1. O_i near the a-Al2O3/a-InGaZnO4 interface, 1.5 Å into amorphous InGaZnO4 from interface 2, bonded to 1 Al + 1 O at charge 0 and to 1 Al + 2 In at charge -2: HSE06 (remark: one site in one model; a metastable level; includes a wider rearrangement of the stack; not converged with the cell's size; this method missed its lab check) transition level above valence band of amorphous InGaZnO4 (-1/-2) 1.22 eV, transition level below conduction band of amorphous InGaZnO4 (-1/-2) 1.40 eV, transition level above valence band of amorphous Al2O3 (-1/-2) 1.10 eV, transition level below conduction band of amorphous Al2O3 (-1/-2) 4.33 eV
2. V_O–S complex near the a-SiO2/a-InGaZnO4 interface, z = 1.3 Å into amorphous InGaZnO4, with z = 0 at interface 1: HSE06 (remark: one site in one model; the glass itself may hold the carrier; the passivant doesn't stay bonded at the defect; includes a wider rearrangement of the stack; an unsure charge correction; its depth differs with its charge; this method missed its lab check) transition level above valence band of amorphous InGaZnO4 (+6/0) 2.05 eV
3. O_i near the a-HfO2/a-InGaZnO4 interface, a-InGaZnO4, 6.9 Å from interface 2, neighbours 1 In + 1 O + 1 Zn at q = 0, 1 Ga + 3 Zn at q = -2: r2SCAN (remark: one site in one model; the glass itself may hold the carrier; includes a wider rearrangement of the stack; the defect moves or rebonds away from this site; not converged with the cell's size; its depth differs with its charge; the same calculation in HSE06 missed its lab check) transition level above valence band of amorphous InGaZnO4 (0/-2) 0.75 eV